{"compound": "gaseous TaCl4(hfac)", "system": "name: tetrachloro(hexafluoroacetylacetonato)tantalum", "method": "ωB97X-D3(BJ)", "largest Cl–Ta–O bond angle [°]": 170, "angle subtended at Ta by two O atoms [°]": 79}